First-principles data

We ran PBEsol ΔSCF on r2SCAN+rVV10 geometries on a C atom (in a molecule with no bond to the surface; bonded to 2 O and C) of intact adsorbed acetic acid on amorphous SiO2 with 4.1 OH per nm² (coverage 0.69 per nm²) (remark: not checked against measurements; one small patch, and a learned potential made the glass; the surface is metastable, as it has a lower form) and found that its core-level C 1s binding-energy shift (relative to C bonded to 2 O and C in gaseous AcOH) is -0.01 eV.